- Ag2AsSe2S [#36]: r2SCAN+rVV10 real part of the relative permittivity at 633 nm 6.6, ε_2 at 633 nm 1.7
- ZnAg5La6 [#71]: r2SCAN real part of the relative permittivity at 633 nm -3.6, ε_2 at 633 nm 13
- Ag4K3F12 [#204]: r2SCAN real part of the relative permittivity at 633 nm -3.4, ε_2 at 633 nm 0.81
- Sn4Ni2Sc3 [#12]: r2SCAN real part of the relative permittivity at 633 nm 7.2, ε_2 at 633 nm 18
- Cu2Pt2P [#37]: r2SCAN real part of the relative permittivity at 633 nm 8.9, ε_2 at 633 nm 17
- Ca2Ag3Zn [Cm]: r2SCAN real part of the relative permittivity at 633 nm -14, ε_2 at 633 nm 14
- AlGaZn [#38]: r2SCAN real part of the relative permittivity at 633 nm -33, ε_2 at 633 nm 36
- Ni3Nb2B2 [#65]: r2SCAN real part of the relative permittivity at 633 nm -0.67, ε_2 at 633 nm 25
- In5AgY [#123]: r2SCAN real part of the relative permittivity at 633 nm -16, ε_2 at 633 nm 23
- IrSrAs2 [#166]: r2SCAN real part of the relative permittivity at 633 nm 8.9, ε_2 at 633 nm 10
- In3AgRh2Mg3 [#189]: r2SCAN real part of the relative permittivity at 633 nm -3.0, ε_2 at 633 nm 17
- Zn11ScSi [#12]: r2SCAN real part of the relative permittivity at 633 nm -7.8, ε_2 at 633 nm 43